{"compound": "TiSi2(131) (C54 structure) with mixed Si/Ti termination and subsurface interstitial N", "system": "axes a < b < c, the most weakly bound atom of an adsorbed layer of 9.5 N atoms/nm² (7 per cell), with the others left on the surface, most stable site up to 2.15 Å deep", "method": "rev-vdW-DF2", "remark": "the layer reconstructs the surface, and other reconstructions may be lower", "lowest of three vibrational eigenfrequencies with only the N atom free to move [cm^-1]": 437, "middle of the three vibrational frequencies of N (host atoms fixed) [cm^-1]": 525, "ν_max(N) (highest of 3 modes, fixed host) [cm^-1]": 695}
{"compound": "an extra N atom in amorphous Mo2C", "system": "in one cell, at the highest saddle of the easiest endless path, with nearby atoms Mo 1.92, Mo 1.99, Mo 2.08, Mo 2.15 Å away", "method": "r2SCAN meta-GGA", "remark": "a learned potential made the glass; no mode is imaginary here, as the unstable one also moves the host", "vibration frequency of the softest of the three nitrogen modes in a static host [cm^-1]": 138, "N vibrational frequency (host atoms fixed, middle of three modes) [cm^-1]": 573, "nitrogen vibrational wavenumber in the fixed host (highest of three modes) [cm^-1]": 789}
{"compound": "atomic N on the Nb(110) surface", "system": "1.6 N atoms/nm², most stable site", "method": "rev-vdW-DF2", "lowest of three vibrational eigenfrequencies with only the N atom free to move [cm^-1]": 293, "middle of the three vibrational frequencies of N (host atoms fixed) [cm^-1]": 431, "ν_max(N) (highest of 3 modes, fixed host) [cm^-1]": 687}
{"compound": "transition state for N diffusion into Mo(100)", "system": "N adlayer at 5.0 atoms nm⁻², 4 per cell, its weakest-bound atom between the most stable site no deeper than 2.15 Å and the most stable site 2.15–4.3 Å deep, other adatoms left on the surface", "method": "rev-vdW-DF2", "wavenumber ν̃ of the lower of two localised N modes across the path in a static lattice [cm^-1]": 527, "higher of the two N vibrational frequencies perpendicular to the path (host atoms fixed) [cm^-1]": 699}
{"compound": "subsurface N_i below the stepped Ir(211) surface", "system": "N coverage 9.6 atoms/nm² (7 per cell), most weakly bound atom at its most stable site 2.15–4.3 Å below the surface, the rest staying adsorbed", "method": "rev-vdW-DF2", "lowest of three vibrational eigenfrequencies with only the N atom free to move [cm^-1]": 675, "middle of the three vibrational frequencies of N (host atoms fixed) [cm^-1]": 688, "ν_max(N) (highest of 3 modes, fixed host) [cm^-1]": 725}